Compound	Space group	Case	Theory	Result
HfZrSi4	Pmma	(100) surface, 3.7 Å film	PBE	vacuum work function 4.23 eV
delafossite copper indium oxide (11-20)	-	thickness t = 5.0 Å	revPBE	VBM depth below vacuum 4.29 eV
tetragonal Ga4SbAs2P	P-42m	-	PBEsol+D3(BJ)	max. Γ phonon freq. (computed cell) 346.0 cm⁻¹
Heusler Ni2MnSn (110)	Fm-3m	thickness t = 8.4 Å	PBEsol	surface energy 1.49 J/m^2